Computed values

* N3Sc2Y [Immm]: SevenNet-0 (machine-learned potential) (remark: without LO-TO splitting) highest optical phonon frequency at Γ 547 cm^-1